Formula  Symmetry  Case  Method  Result
W3Be2B2  Immm  -  r2SCAN meta-GGA  shear elastic modulus 226 GPa; Young's modulus 542 GPa
Ti4MoC5  #166  dilute Pt dopant  r2SCAN meta-GGA  solution energy of Pt 2.56 eV; Pt dissolution enthalpy under solute-saturated conditions 3.39 eV; misfit volume of Pt 16.7 Å³